DFT results

r2SCAN predicts that Zn6InGa2 [P4/mmm] has a plasma frequency of 8.44 eV, a rms Fermi velocity of 12.6 ×10⁵ m/s, a resistivity times mean free path of 9.08 ×10⁻¹⁶ Ω m², a lowest plasma frequency of 8.03 eV, a highest plasma frequency of 8.64 eV and a resistivity times mean free path along best axis of 8.80 ×10⁻¹⁶ Ω m².